Hf$_7$TaC$_8$ [Fm$\bar{3}$m]; r²SCAN; shear modulus: 207 GPa; Young's modulus: 490 GPa
Sr16Mn7SnMo8O48 [P-1]; r2SCAN+U; shear modulus: 63 GPa; Young's modulus: 164 GPa